Computed values

When Mo(CO)6 adsorbed on chlorinated monoclinic HfO2(-111), with 2.3 terminal Cl and 6.9 bridging Cl per nm² (1.31 nm² cell, gas at 10 Pa) is calculated with transition-state theory on optB88-vdW//r²SCAN+rVV10 (remark: not checked against measurements; includes the strain of a crowded layer), the log10 θ_mol,eq (fractional, non-reactive) at 250 °C is -8.1.